Q: What does r²SCAN give for Nb13O33 [C2]?
A: The density is 4.50 g/cm³, the energy above competing phases is 32 meV/atom, the cohesive energy is 6.68 eV/atom and the states at Fermi level is 0.17 per eV per atom.

Q: What does HSEsol give for Cs2Cd3Te4 [Ibam]?
A: The computed band gap is 2.40 eV.
In experiments on it, the band gap is 2.45 eV (direct).

Q: What does r²SCAN give for CuCl2 [Pnnm] (bands: r2scan)?
A: The width W of the frontier d bands is 0.61 eV, the strongest hopping in the frontier d bands is 0.096 eV and the spread of the frontier d orbitals' levels is 0.00 eV.

Q: What does DD-RSH-CAM with spin-orbit coupling give for LaBiGa2O6 [Cmc21]?
A: The computed excess of the least direct gap over the band gap by DD-RSH-CAM is 0.23 eV.